Calculated properties

FePt₃ in I4/mmm, #139 by DFT-r2SCAN => magnetic moment 1.07 Bohr magnetons per atom; vs measured: FePt3 (disordered fcc, Fm-3m): saturation moment per atom 1 μB (disordered by cold working, low temperature)
lithium monosilicide in I4₁/a, #88 by DFT-PBEsol => magnetic moment 0.00 Bohr magnetons per atom
Li9Sm3Tl4 in C2 by DFT-r2SCAN (remark: 4f moments left out) => magnetic moment 0.00 Bohr magnetons per atom
IrSI in F4̄3m, #216 by r2SCAN+D3 => magnetic moment 0.00 Bohr magnetons per atom
RaSrHf₂O₆ in P4₂/mcm, #132 by DFT-r2SCAN => magnetic moment 0.00 Bohr magnetons per atom
beryllium phosphide in P4̄m2, #115 by r2SCAN+rVV10 => magnetic moment 0.00 Bohr magnetons per atom
CrBeB in Cmcm, #63 by DFT-r2SCAN => magnetic moment 0.33 Bohr magnetons per atom
TlSnSbSe₃ in C2/m, #12 by r2SCAN+rVV10 => magnetic moment 0.00 Bohr magnetons per atom
ZnAl₇ in Fm3̄m, #225 by DFT-PBEsol => magnetic moment 0.00 Bohr magnetons per atom
MgZr3Cu4 in Im-3m by DFT-PBE => magnetic moment 0.00 Bohr magnetons per atom
Fe3C-type Pd₃Si by DFT-r2SCAN => magnetic moment 0.00 Bohr magnetons per atom
LuNiSi in Pnma by DFT-r2SCAN => magnetic moment 0.00 Bohr magnetons per atom
Ac₆NiI₁₀ in P1̄, #2 by r2SCAN+rVV10 => magnetic moment 0.00 Bohr magnetons per atom
NeMoI₃ in P6̄, #174 by r2SCAN+rVV10 => magnetic moment 0.00 Bohr magnetons per atom
Lu₄ZrTl₃ in I4/mcm, #140 by DFT-r2SCAN => magnetic moment 0.00 Bohr magnetons per atom
tetragonal gadolinium dicarbide by DFT-r2SCAN => magnetic moment 0.00 Bohr magnetons per atom
NiAlF6 in R-3 by r2SCAN+U => magnetic moment 0.00 Bohr magnetons per atom
ScHCl₂ in P6₃/mmc, #194 by DFT-r2SCAN => magnetic moment 0.00 Bohr magnetons per atom
DyB3O6 in R-3 by r2SCAN+rVV10 (remark: 4f moments left out) => magnetic moment 0.00 Bohr magnetons per atom
Se₂Br in Cm, #8 by r2SCAN+D4 => magnetic moment 0.00 Bohr magnetons per atom
Cs2AuOBr in C2221 by r2SCAN+rVV10 => magnetic moment 0.00 Bohr magnetons per atom
FeTiF₈ in P1̄, #2 by r2SCAN+U+rVV10 => magnetic moment 0.00 Bohr magnetons per atom
Na₂CO₂I₂ in C2/m, #12 by DFT-PBE => magnetic moment 0.00 Bohr magnetons per atom
CsLi3Cd2Se4 in Imm2 by DFT-r2SCAN => magnetic moment 0.00 Bohr magnetons per atom
Lu₂CoIn in Fm3̄m, #225 by DFT-r2SCAN => magnetic moment 0.00 Bohr magnetons per atom
Sr₂Ru₃O₉(OH) in Cm, #8 by DFT-r2SCAN => magnetic moment 0.19 Bohr magnetons per atom
NaTlPbO₂ in C2/m, #12 by r2SCAN+rVV10 => magnetic moment 0.00 Bohr magnetons per atom
Tl2MgSe2 in P-3m1 by r2SCAN+rVV10 => magnetic moment 0.00 Bohr magnetons per atom
tin dioxide in P4₂/nmc, #137 by optB86b-vdW => magnetic moment 0.00 Bohr magnetons per atom
Mg2SiS4 in I-4 by DFT-PBE => magnetic moment 0.00 Bohr magnetons per atom
Ca₄LaSbTe₄ in Cmcm, #63 by DFT-r2SCAN => magnetic moment 0.00 Bohr magnetons per atom
Cs₂LaBiTe₄ in R3̄m, #166 by HSE06+D3 => magnetic moment 0.00 Bohr magnetons per atom